Within r²SCAN+rVV10, the reaction O-H* + SiH3(NiPr2) → O-SiH2(NiPr2)* + H2 (first ligand exchange) on amorphous SiO2 with 4.1 OH per nm² (1.45 nm² cell) (remark: not checked against measurements; one patch of a glass that a learned potential made) is found to have an E(pre-reaction complex) − E(surface) − E(gas-phase reactant) of -1.15 eV.